DFT results

Q: What does DFT (PBE) give for CeZrRe3Ru (P-3m1)?
A: The formation energy from the elements is -0.26 eV/atom.

Task: estimate the r2SCAN meta-GGA result for GaLa2Rh (Amm2, orthorhombic).
Answer: formation energy from the elements -0.71 eV/atom

Task: estimate the r2SCAN+rVV10 result for zirconium diphosphide (ZrP2) (Pnma, orthorhombic).
Answer: formation energy from the elements -1.11 eV/atom

Task: estimate the r2SCAN meta-GGA result for Y4Te3S4 (C2/m).
Answer: formation energy from the elements -1.98 eV/atom

Q: What does r2SCAN+rVV10 give for BaLu2Te4 (Pnma, orthorhombic)?
A: The formation energy from the elements is -1.75 eV/atom.

Q: What does r2SCAN+rVV10 give for Ag2AuTe2Tl (C2/m, monoclinic)?
A: The formation energy from the elements is -0.13 eV/atom.

Task: estimate the r2SCAN+rVV10 result for half-Heusler HfPdSn (F-43m, cubic).
Answer: formation energy from the elements -0.79 eV/atom

Task: estimate the r2SCAN meta-GGA result for Ir2AlSi (I4/mmm).
Answer: formation energy from the elements -0.61 eV/atom

Task: estimate the r2SCAN+rVV10 result for Br3TlZn (P212121, orthorhombic).
Answer: formation energy from the elements -0.99 eV/atom

As measured, P2O5 (Fdd2) has a formation enthalpy of -3096 kJ/mol for P4O10 (orthorhombic, 298 K).
Task: estimate the r2SCAN meta-GGA result for O-form phosphorus pentoxide.
Answer: formation energy from the elements -2.11 eV/atom

Task: estimate the r2SCAN meta-GGA result for Eu2InPd2 (C2/c, monoclinic).
Answer: formation energy from the elements -0.77 eV/atom

Task: estimate the r2SCAN+rVV10 result for LuInSe2 (R-3m).
Answer: formation energy from the elements -1.44 eV/atom